We ran DFT-r2SCAN on CaV₂O₆ (space group Pmn2₁, orthorhombic) and found that its electron mass (along a) is 0.93 m_e, its electron mass (along c) is 4.8 m_e and its electron mass (along b) is 5.3 m_e.
We ran DFT-r2SCAN on Ba₂Pd₃Ga₄Sn (space group P4̄m2, tetragonal) and found that its permittivity at 633 nm (ε1) is -9.7 and its permittivity at 633 nm (ε2) is 18.
When Mg₂RuSi (space group P6₃/mmc, hexagonal) is calculated with DFT-r2SCAN, the absorption of a small sphere in water (400 to 700 nm) is 18 μm²/μm³ and the absorption of a small sphere in water (700 to 1350 nm) is 6.6 μm²/μm³.
When Sr6Au5Sb (space group Immm) is calculated with DFT-r2SCAN, the colour CIELAB (L*) is 74, the colour CIELAB (a*) is -7, the colour CIELAB (b*) is 16 and the colour CIELAB (C*) is 18.